Cu2Sb-type MnAlGe (P4/nmm), -2% uniaxial strain along [001] by PBEsol -> mean transverse strain 0.543 %
SnGeTe2 (R3m, No. 160) by PBE -> volume 30.6 Å³/atom
FeSb (Cmcm, No. 63), -2.4% biaxial strain parallel to (001) by LDA -> net moment 0.00 μB/atom
TiVC2 (Fd-3m, No. 227) by PBEsol (remark: doubtful: it includes the strain energy of another functional's geometry) -> energy relative to the R-3m order -0.063 meV/atom
Ag2SeBr6 (Fm-3m, No. 225) by PET-MAD-S 1.6 (machine-learned potential) -> energy of formation -0.16 eV/atom
ω-Ta (P6/mmm) by PBEsol (remark: doubtful: the average over energy may be far from the value at the Fermi level itself, and can even change the other way) -> density of states within about 0.2 eV of the Fermi level 1.037 states/eV per atom
Ca2SnGeF8 (P4mm, No. 99), P = 1 GPa by r²SCAN+rVV10 -> computed smallest direct gap 4.081 eV
MgZn2O3 (P6_3mc, No. 186) by PBE -> volume 12.3 Å³/atom